Simulation summary

We ran r²SCAN on the A15 GaMo₃(111) surface and found that its surface energy is 3.11 J/m². When the orthorhombic Al₂Ca₅Sb₆(110) surface (Pbam, no. 55) is calculated with r2SCAN+rVV10, the surface energy is 0.75 J/m². When the hexagonal CrNbGe(202̄1) surface (P6̄2m, no. 189) is calculated with r2SCAN+rVV10, the surface energy is 2.21 J/m². We ran r²SCAN on the L10 GaMn(100) surface and found that its surface energy is 1.51 J/m². We ran r2SCAN+U on the orthorhombic Ni₃As₂O₈(130) surface and found that its surface energy is 1.19 J/m². When the tetragonal SnHgRb₂Te₄(301) surface (I4̄2m, no. 121) is calculated with r2SCAN+rVV10, the surface energy is 0.37 J/m². We ran r²SCAN on the (10-10) surface of Co6Si2B (P-62m) and found that its surface energy is 2.16 J/m². We ran r2SCAN+rVV10 on the monoclinic FeSbSe(010) surface (P2₁/c, no. 14) (without spin polarization) and found that its surface energy is 1.24 J/m².